intermetallic Nb2Be17 (11-20) surface (R-3m) by DFT-r2SCAN => surface energy 2.70 J/m²
intermetallic ScZr3 (P6_3/mmc) by DFT-r2SCAN => surface energy of the lowest termination of the easiest face 1.40 J/m², work function of the lowest termination of the easiest face 3.86 eV
manganese aluminum silicide MnAl6Si2 (P-62m), (10-10) slab by DFT-r2SCAN => work function 3.99 eV
K8Ag8Bi7InCl40 (P-1), (130) surface by DFT-r2SCAN (remark: perhaps lowered by a distortion) => surface energy 0.12 J/m²
orthorhombic ZnGeN2 (Pna21) by a search for hops corrected in HSE06 (with a learned potential, which alone relaxed some or all structures) => migration barrier for interstitial Cu along the easiest path, by HSE06 0.383 eV
Tm2TeS2 (Immm) by r2SCAN+rVV10 => shear modulus 29 GPa, Young's modulus 74 GPa
antifluorite K2Se (Fm-3m) by DFT-HSE06 => theoretical band gap 3.06 eV
bismuth molybdenum oxide BiMoO4 (Pnna) by DFT-HSE06 => theoretical least direct gap 0.58 eV
intermetallic Sc2PdAg (111) surface (Fm-3m) by DFT-r2SCAN => surface energy 1.36 J/m²
intermetallic WMo (113) surface (Cmmm) by DFT-r2SCAN => work function 4.20 eV
Ti2V3C4 (C2/m), neutral C vacancy by DFT-r2SCAN => change of the net moment by a vacancy 0.67 μB
CaZnBi2 (I4/mmm) by DFT-r2SCAN => formation energy -0.45 eV per atom
intermetallic BaNi2In9 (P6/mmm) by r2SCAN+rVV10 => shear modulus 17 GPa, Young's modulus 46 GPa
indium telluride InTe5 (Cm), (001) slab by r2SCAN+rVV10 => surface energy 0.33 J/m²
In2AsP (P-4m2) by DFT-HSE06 => theoretical least direct gap 0.82 eV, theoretical band gap with spin-orbit coupling 0.73 eV
Pa2AuAl3 (P63/mmc) by DFT-r2SCAN => bulk modulus 113 GPa